r2SCAN meta-GGA predicts that substitutional Sb on the N site (Sb_N) in beta-trisilicon tetranitride (on the N site with 3 Si neighbours at a mean 1.74 Å, net spin 1 μB at charge +1 and 0 μB at charge 0) (remark: it has rearranged away from the named sites; one charge is never the lowest (negative U); from an extrapolated curve; such barriers missed their lab check, and real ones can be far lower) has a ΔEb for hole capture, q = 0 (classical, from potential energy curves along the configuration coordinate) of 0.02 eV.
r²SCAN+rVV10 predicts that a C atom (bonded to 3 H and Al, and to Al of the surface; one of 3 alike) of intact adsorbed AlMe3 on clean α-Al2O3(0001) surface (coverage 0.73 per nm²) (remark: at best metastable, as a reacted form is lower) has a min. C-H bond distance of 1.09 Å, a longest C–H bond length of 1.11 Å, a carbon–aluminum bond length of 2.25 Å, a C(adsorbate)-Al(surface) bond distance of 2.13 Å and a height h above the top non-H atom of the adsorbate-free slab of 2.3 Å.
RPA@PBEsol//r²SCAN+rVV10 gives AlCl3/AlN(0001) with NH2 and NH3 on the top-layer Al atoms in a 3:1 ratio (coverage 1.00 per nm², intact) (remark: not checked against measurements; the slab has an unscreened polarization field; counts from the monomer, though the vapour can be largely dimers) an Ead (negative values indicate attraction to the surface) of -2.17 eV.
ωB97X-D3(BJ) predicts that gaseous GeO(OH)2⁺ (doublet, cation of: dihydroxooxogermanium) has a min. Ge-O distance (centre to ligand) of 1.694 Å, a maximum Ge–O distance (central atom to ligand) of 1.742 Å, a smallest O–Ge–O bond angle of 116 ° and a θ_max(O–Ge–O) of 122 °.
r2SCAN meta-GGA gives Si vacancy in TiSi2 in Fddd (with a the shortest axis and c the longest) a relaxation volume V_rel calculated with a supercell of 96 lattice sites of -0.2 Å3.
r²SCAN with HSE06 band edges + a polaron self-interaction correction predicts that substitutional Zr on the Sc site (Zr_Sc) in C-type scandium(III) oxide (on the 8a site with 6 O neighbours at a mean 2.12 Å) (remark: less sure for a partly filled d or f shell; a charge may not be stable; the host's gap may be too narrow; this method missed its lab check) has a (+/0) CTL above the VBM of 4.91 eV and a (+/0) CTL below the CBM of 0.78 eV.
rev-vdW-DF2 predicts that the reaction Ti(CH3CH(CH3)O)* + H* → Ti* + CH3CH(CH3)OH* on N/Ti-terminated TiN(100) (remark: the saddle is only one stage's, and another may be higher; DFT didn't follow the whole path) has a breaking Ti-O bond distance at the TS of 2.65 Å, an O···H distance in the TS geometry (bond making) of 0.99 Å, a magnitude of the TS imaginary frequency with the slab atoms held fixed of 26 cm⁻¹, a transition-state net Bader charge of the adsorbate of 0.71 e and a ΔE_ZPE‡ for the forward reaction of 0.15 eV.
r2SCAN meta-GGA predicts that wurtzite GaN with Sc on 16.7% of the cation sites ((0001) film at -3% biaxial strain, one quasi-random Ga40Sc8N48 cell, uniform polarization reversal through the layered hexagonal structure) (remark: not checked against measurements) has a ferroelectric switching barrier of 583.0 meV per formula unit and an energy of the polarization-reversed state with respect to the starting state, for a fixed dopant arrangement of 0.7 meV per formula unit.
ωB97M-V//r²SCAN+rVV10 gives the etch step (*Si)2(*SiH)SiF + HF(g) → (*Si)(*SiH)SiF2 + *SiH (HF breaking the Si-Si back bond) on Si(100)-(2×1):H with one H on each dimer atom (1.18 nm² cell) (remark: not checked against measurements) a binding energy of the reactant on the surface before reaction (negative if bound) of -0.38 eV and an energy of reaction, separated reactants to product of -0.89 eV.
LAK + Boltzmann transport with a constant mean free path predicts that YMgIn in P-62m (r2SCAN structure) (remark: not checked against measurements) has a transverse orbital magnetoresistance ratio averaged over three axes for field times mean free path of 100 T nm of 1.8 %, a transverse orbital magnetoresistance ratio averaged over three axes for field times mean free path of 1000 T nm of 90 %, a three-axis-averaged longitudinal orbital magnetoresistance at Bλ = 100 T·nm of 0.45 % and a three-axis-averaged longitudinal orbital magnetoresistance at Bλ = 1000 T·nm of 10 %.
HISS predicts that regular Al–O bond near the interface between amorphous InGaZnO4 and amorphous Al2O3 on top of it (0.8 Å into the amorphous Al2O3 from interface 2, total charge 0, reaction: Al-O + H2 → Al-H + H-O) (remark: one path at one site in one model; the end is hardly a minimum; not checked against measurements) has an energy of the reaction-path end point relative to the neutral site and H2 at infinite separation of 1.36 eV.
HSE06 hybrid DFT gives a Ta interstitial (Ta_i) in ordered Sc0.125Al0.875N in Cm (an ordered alloy) (remark: a lower state may be missing; this method missed its lab check on levels) an E_ZPL (hole capture, initial charge +2) of 2.83 eV, a reorganization energy for hole capture by the q = +2 defect of 0.70 eV, an average phonon energy ⟨ħω⟩ for hole trapping at a defect of charge +2 of 78 meV, a lower bound on the HR factor for hole capture at charge +2 of 9.1, a classical barrier ΔEb for non-radiative hole capture in the +2 charge state of 1.60 eV and a luminescence band maximum for radiative capture of a hole by the defect with charge +2 of 2.12 eV.
RPBE gives one Ir adatom on Ir(111) with substitutional Ti at x = 0.25 in the first atomic layer (remark: not checked against measurements; the added element's arrangement is assumed) a lowest hopping diffusion barrier of 0.411 eV.
DFT-LDA gives the rutile modification of TiO2 ((101) film strained 25% of the way to the lattice of IrO2, space group P21/c, the ideal rutile cell's axes, single domain at 0 K and fixed strain) (remark: the same calculation in r2SCAN+rVV10 missed its lab check; undoped rutile TiO2 comes out much too soft) an out-of-plane εr between E = −1 and +1 MV/cm of 234, an induced polarization along the film normal at E = 1 MV/cm of 20.63 μC/cm² and an energy density ∫E dP on charging to 1 MV/cm along the surface normal of 9.35 J/cm³.
rev-vdW-DF2 on r²SCAN+rVV10 geometries predicts that the reaction Si-C + H2 → Si-H + H-C of one molecule with one Si-C bond in amorphous Si40C44H60 (SiC:H, [H] = 42 at.%) (at one 1.97 Å bond picked for a low transition state, with the attacked Si bonded to 3 C and 1 Si, and the leaving C to 2 H and 2 Si at angles of 103°, 110° and 130° to the bond) (remark: the same calculation in r2SCAN+rVV10 missed its lab check on reaction energies; the glass is a bond-switching model) has a net reaction energy E_rxn (reference: molecule in vacuum and empty glass matrix, negative values favorable) of -0.10 eV.
DFT (PBEsol) gives Ga-substituted wurtzite Al0.83Sc0.17N (8.33% cation-site substitution) (stress-free, one quasi-random Al36Sc8Ga4N48 cell, single domain) (remark: not checked against measurements) an elastic tensor component C11 of 326 GPa, an elastic tensor component C12 of 142 GPa, an elastic tensor component C13 of 122 GPa, an elastic tensor component C33 of 268 GPa and an elastic tensor component C44 of 98 GPa.
scalar-relativistic r²SCAN predicts that an isolated neutral Tc–Ta atom pair (lowest electronic state found, the interaction energy over the bare nuclei's repulsion) (remark: not checked against measurements) has a V(r)/[Z₁Z₂e²/(4πε₀r)] at a separation of 0.8 Å of 0.0108, a V(r)/[Z₁Z₂e²/(4πε₀r)] at a separation of 0.9 Å of 0.00711 and a V(r)/[Z₁Z₂e²/(4πε₀r)] at a separation of 1 Å of 0.00464.
DFT-LDA predicts that polar orthorhombic Hf0.5Zr0.5O2 (space group Pca2₁) ((101) film at 0% biaxial strain, one quasi-random Hf16Zr16O64 cell, single domain, axis 1 the long one and 3 along the polarization as counted from fluorite) (remark: not checked against measurements) has a piezoelectric coefficient e33 of -1.62 C/m², a piezoelectric coefficient e31 of -1.23 C/m², a piezoelectric coefficient e32 of -1.52 C/m², a piezoelectric coefficient e15 of -0.17 C/m² and a piezoelectric coefficient e24 of 0.74 C/m².
DD-PBE0 on HSE06 geometries gives a Ti interstitial (Ti_i) in wurtzite gallium mononitride in P6_3mc (charge +1, spin 3/2, about C3v symmetry, nucleus: Ga with 4 N at 1.94 to 1.95 Å, 5.63 Å from the atom with the most spin, mean of 3 alike) (remark: the ground state is unsure) a nuclear quadrupole coupling constant (NQCC) of gallium-69 of 2.35 MHz and a ∫(ρ↑ − ρ↓) dV over the atom's Voronoi cell of 0.001 electrons.
r²SCAN+rVV10 gives a shorted SrRuO3(001)/BaTiO3(001)/SrRuO3(001) MFM stack (tetragonal P4mm ferroelectric, RuO2 electrode termination) (17 cation planes thick, ending in BaO, at -3% biaxial strain, cubic perovskite SrRuO3 strained to fit the film, abrupt single-domain model, at the interface that the polarization points away from) (remark: not checked against measurements) a N_contacts/A for O(film)–Ru(electrode) of 6.8 per nm², a minimum distance between O in the film and Ru in the electrode of 1.97 Å, a mean contact distance d(O_film–Ru_electrode) of 1.97 Å, a N_contacts/A for Ba(film)–O(electrode) of 27.0 per nm², a minimum distance between Ba in the film and O in the electrode of 2.94 Å and a mean contact distance d(Ba_film–O_electrode) of 2.94 Å.
r2SCAN meta-GGA gives a Ga atom (bonded to 4 O; 3.51 Å from the defect) at an O vacancy holding one H (charge -1; as H on metal; the missing O was bonded to 1 In, 1 Ga and 1 Zn; nearest metals Ga at 1.8 Å, Zn at 2.0 Å, In at 2.5 Å, Zn at 3.0 Å and Zn at 3.3 Å) in amorphous In-Ga-Zn-O (In:Ga:Zn = 2:1:2) (remark: not checked against measurements; a learned potential made the glass; it may ionize in a larger cell; metals trap two of the electrons, and in HSE06 such forms are almost never as stable as charge +1; includes a lasting rearrangement of the glass; without the cell's charged background, about 0.2 eV higher per unit of positive charge; with the core hole its sign may differ) a Ga 1s binding energy shift in the initial-state approximation, relative to the Ga mean in the pristine film of 0.33 eV and a Ga 1s BE shift (initial state only, same atom, defective minus pristine) of 0.27 eV.
transition-state theory on HSE06-D3(BJ)//r²SCAN+rVV10 predicts that the reaction O-H* + HfCl4 → O-HfCl3* + HCl at a full inhibitor layer of butylphosphonic acid (bound by BuPO3H2 + OH* → PC4H10O3* + H2O; 0.7 per nm²) on methylated amorphous SiO2 (a model of SiOCH), with 2.8 Si-CH3 and 1.4 OH per nm² (1.45 nm² cell, gas at 10 Pa) (remark: not checked against measurements; one patch of a glass that a learned potential made; the slab may have a lower form; with estimated vibrations) has a log10 of the net rate per site in s⁻¹ at 150 °C, for this reaction in the absence of competing ones of -8.9, a log10 of the net rate per site in s⁻¹ at 250 °C, for this reaction in the absence of competing ones of -4.7 and a log10 of the net rate per site in s⁻¹ at 350 °C, for this reaction in the absence of competing ones of -1.9.
optB88-vdW//rev-vdW-DF2 gives the reaction SiCl3OC(CH3)(CHC(CH3)(O))* → acac* + SiCl3* on Si-terminated PtSi(011) (axes b < a < c) (acac: acetylacetonate) (remark: not checked against measurements; a lower, chelated state may have been missed) an energy change of the surface reaction, each species adsorbed on its own of -0.05 eV.
r2SCAN meta-GGA gives a Ga atom (bonded to 5 O; to 4 O without the defect; 3.26 Å from the defect) at an O vacancy (charge +2; the missing O was bonded to 2 In and 1 Zn; nearest metals In at 2.5 Å, Zn at 2.6 Å, In at 2.7 Å, Ga at 3.3 Å and Ga at 3.6 Å) in amorphous InGaZnO4 of low density (4.75 g/cm³) (remark: not checked against measurements; a learned potential made the glass; the structure isn't a minimum in HSE06; includes a lasting rearrangement of the glass; without the cell's charged background, about 0.2 eV higher per unit of positive charge; with the core hole its sign may differ) a Ga 1s binding energy shift in the initial-state approximation, relative to the Ga mean in the pristine film of 0.20 eV and a Ga 1s BE shift (initial state only, same atom, defective minus pristine) of -0.14 eV.